DFT results

DD-PBE0 on HSE06 geometries run on m-zirconia, Mg–Y defect pair (Mg_{Zr}–Y_{Zr}), charge 0, spin 1/2, about C1 symmetry, nucleus: O with 1 O at 1.32 Å, 1 Mg at 2.30 Å and 1 Zr at 2.32 Å, with the most spin (remark: the sign means little, as η is near 1) finished: C_Q(¹⁷O) = 15.1 MHz
r2SCAN on HSE06 geometries run on θ-alumina, vacancy–H defect pair (V_{Al}–H_{i}), charge 0, spin 1, on the Al site with 4 O at a mean 1.77 Å, about C1 symmetry, nucleus: O with 3 Al at 1.80 to 1.94 Å, 4.78 Å from the atom with the most spin finished: C_Q(¹⁷O) = -5.75 MHz, spin density integrated over the atom's Voronoi cell = 0.433 electrons
r2SCAN on HSE06 geometries run on monoclinic HfO2 (P21/c), Ti on Hf's site next to interstitial N, charge +2, spin 1/2, about C1 symmetry, nucleus: O with 4 Hf at 2.08 to 2.26 Å, 2.46 Å from the atom with the most spin finished: C_Q(¹⁷O) = -1.12 MHz, spin density integrated over the atom's Voronoi cell = 0.016 electrons